Compound	System	Theory	Remark	Defect–domain-wall binding energy (positive = attractive) [eV]	Absolute difference in defect energy between the two domains [eV]
Sc on the Zn site at the 180° domain boundary on the (21-30) plane in wurtzite ZnO	IDB* structure, kink-kink separation 2.5 cells, kink-mediated wall motion using the existing kinks, defect charge state q = +1, areal density 1/(89 Å²) on the wall	r2SCAN on r2SCAN+rVV10 geometries	not checked against measurements; uncorrected for its images' field, which can attract the wall	0.061	0.000